{"formula": "TbBe2H2", "sg": "P-3m1", "xc": "PBE", "rigidity modulus [GPa]": 33, "modulus of elasticity [GPa]": 88}
{"formula": "CaZn₂As₂", "sg": "P3̄m1", "xc": "r2SCAN", "rigidity modulus [GPa]": 41, "modulus of elasticity [GPa]": 102}